GaAlN2 in Pna21 by HSE06 hybrid DFT → atomic volume 10.9 Å³/atom
PtTa2S6 in C2/m by rev-vdW-DF2 → calculated E<sub>g</sub> 0.00 eV
Ag1 F4 Lu1 in No. 140, gap: HSE06, wavelength: 589, thickness: 500 by an independent-particle absorption spectrum (r²SCAN, shifted to HSE06's gap) → calculated optical absorption edge minus bandgap 1.25 eV, polarization-dependent absorption edge shift 0.88 eV, α(589 nm) 0.00 per μm, photovoltaic efficiency limit for an absorber thickness of 500 nm 0.0 %, 589 nm refractive index 1.62, Δn(589 nm) 0.007
Mn4 S5 Zn1 in No. 156 by r²SCAN+rVV10 → calculated E<sub>g</sub>^dir 2.28 eV
Sc2Mo2AlC3 in P63/mmc by r2SCAN meta-GGA → calculated E<sub>g</sub> 0.00 eV
Fe4 Na1 S4 in No. 65 by r²SCAN+rVV10 → max. atomic moment 3.07 Bohr magnetons, magnetisation μ<sub>0M</sub> 0.00 T, modulus of the electron spin polarization P(E<sub>F</sub>) 0.0 %, energy by which FM order is favored over the best competing order -165 meV per magnetic atom
Mg1 O6 Sb2 Ti1 in No. 146 by HSE06 hybrid DFT → calculated E<sub>g</sub>^dir 3.87 eV
K2TlRhF6 in R3 by r2SCAN meta-GGA → atomic volume 17.2 Å³/atom
Co1 Cs2 S2 in No. 72 by GGA-PBE → ΔE<sub>f</sub> -0.79 eV per atom
BaCd2Sn2 in I4/mmm by r2SCAN meta-GGA → ΔE<sub>f</sub> -0.47 eV per atom
RbF3 in R-3m by r2SCAN meta-GGA → atomic volume 24.2 Å³/atom
Li9 Ni4 O16 Ti3 in No. 160 by r²SCAN+U → theoretical density 4.24 g/cm3, N(E<sub>F</sub>) 0.122 per eV per atom